DFT results

trigonal ordered CuSn<sub>1.5</sub>Si<sub>0.5</sub>N<sub>2</sub> in P3 by r²SCAN+rVV10 → V/N 13.9 Å^3/atom
Cr3ZnB in No. 63 by DFT (r2SCAN) → V/N 11.4 Å^3/atom
(101)-oriented tetragonal Fe<sub>2</sub>CuBe<sub>2</sub>Al surface in P4/mmm by DFT (r2SCAN) → work function φ 4.20 eV
hexagonal CaIn<sub>2</sub> in P6<sub>3</sub>/mmc by the RPA on formation and cohesion (on r²SCAN's orbitals) → RPA cohesive energy 2.61 eV/atom